zircon-type VScO<sub>4</sub> (I4<sub>1</sub>/amd), temperature: 300
functional: r2SCAN+U
phonon thermal conductivity κ<sub>ph</sub> in the direction where it is highest, from the Boltzmann equation with r2SCAN+U at 300 K: 3.87 W/m-K
average lattice thermal conductivity of the isotopically pure crystal at 300 K (BTE, r2SCAN+U): 3.76 W/m-K
4-phonon to total scattering rate ratio τ<sub>4ph</sub>⁻¹/τ<sub>tot</sub>⁻¹ for heat-carrying modes (phonon BTE, r2SCAN+U, 300 K): 15.1 %
Λ<sub>50</sub> (r2SCAN+U phonon BTE, 300 K): 3.0 nm
lattice thermal conductivity along the a axis at 300 K from the Boltzmann transport equation with r2SCAN+U: 3.87 W/m-K
lattice contribution to the thermal conductivity along b at 300 K (Peierls–Boltzmann equation, r2SCAN with a Hubbard U correction): 3.87 W/m-K

Fe<sub>4</sub>MnZnO<sub>8</sub> (F-43m)
functional: r2SCAN+U with independent particles and r2SCAN+U's gap, at long wavelengths
IPA birefringence Δn(0) in the static limit: 0.000
independent-particle refractive index in the long-wavelength limit: 2.34

Ba2S3 (I41md)
functional: r2SCAN+U
electronic contribution to the dielectric constant: 4.90

pseudobrookite TiSc<sub>2</sub>O<sub>5</sub>
functional: G0W0@r2SCAN
theoretical minimum direct gap minus fundamental gap from G0W0 with spin-orbit coupling: 0.08 eV

CsTlHg2Se4 (I222)
functional: HSE06
formation enthalpy: -0.55 eV/atom

VSnO<sub>4</sub> (I4<sub>1</sub>md)
functional: HSE06
theoretical direct band gap: 2.74 eV
theoretical E<sub>gap</sub> with SO coupling: 2.74 eV

CdAg<sub>2</sub>SiO<sub>4</sub> (I-4)
functional: r²SCAN
net spin moment: 0.00 μ_B/atom

TiNaK<sub>2</sub>OF<sub>5</sub> (I4mm)
functional: r²SCAN
ρ<sub>calc</sub>: 3.01 g/cm3
ΔE vs. competing phases: -4 meV atom⁻¹
E<sub>coh</sub>: 4.78 eV/atom